At the LDA level, a two-dimensional crystal of Ge₄Se₃Te (space group Cmc2₁, #36) (1 layer) shows an ionisation energy of 4.70 eV. At the PBEsol level, the (001) InYN₂ surface (space group I4₁/amd, #141) (11.6 Å film) (remark: doubtful: the gap is so narrow that the bands may be crossed or inverted) shows a calculated VBM–CBM gap of 0.06 eV. At the LDA level, Ga₃InAs₄ (space group Amm2, #38) shows a calculated energy separation between the highest filled and lowest empty states of 0.090 eV. According to HSE06, the (11-20) surface of GaAl2As2Sb (space group P3m1) (6.2 Å film) has a calculated VBM–CBM gap of 0.72 eV. At the PBE level, InCdS₂Br (space group C2/m, #12) shows a ρ of 4.880 g/cm3, an average distance from each atom to its closest neighbor of 2.652 angstrom, an a-axis length of 13.26 angstrom, a b-axis length of 3.875 angstrom, a lattice parameter c of 10.62 angstrom and a lattice angle β of the conventional cell of 112.3 deg. According to PBE+rVV10L, the (112̄0) CuCo surface (space group R3̄m, #166) (3.7 Å film) has a density of states N(E) averaged over approximately EF ± 0.2 eV of 1.142 states/eV per atom, a spin polarization near the Fermi level of -70.24 % and a largest on-site spin moment of 1.882 μ_B. At the r²SCAN level, an Al_Pt center in NiPtCo (space group P3m1, #156) (1 in 9) shows a density of states N(E) averaged over approximately EF ± 0.4 eV of 0.999 states/eV per atom, a spin polarization near the Fermi level of -67.51 %, a total spin moment ms of the cell of 26.38 μ_B and a largest on-site spin moment of 2.118 μ_B. At the rev-vdW-DF2 level, a sheet of Sn2AsBr (space group Pmn21) (1 layer) shows an average distance from each atom to its closest neighbor of 2.771 angstrom, a thickness excluding van der Waals radii of 9.254 angstrom, an a-axis length of 4.171 angstrom and a b-axis length of 4.903 angstrom. At the r²SCAN level, ZnCd₃S₂Se₂ (space group P3m1, #156) shows an a-axis length of 4.147 angstrom and a lattice parameter c of 13.76 angstrom. At the PBEsol level, the (110) MoPAs surface (space group Cmc2₁, #36) (12.4 Å film) shows a calculated VBM–CBM gap of 0.00 eV. At the PET-MAD-S 1.6 (machine-learned potential) level, PdTa₂S₆ (space group C2/m, #12) (remark: doubtful: it includes the strain energy of another functional's geometry) shows a formation energy per atom of -1.01 eV atom⁻¹. At the RPBE level, NbTaLi₂O₆ (space group C2, #5) (remark: doubtful: it includes the strain energy of another functional's geometry) shows a mixing energy relative to LiNbO₃ and LiTaO₃ in the C2/m structure of 1.001 meV per atom.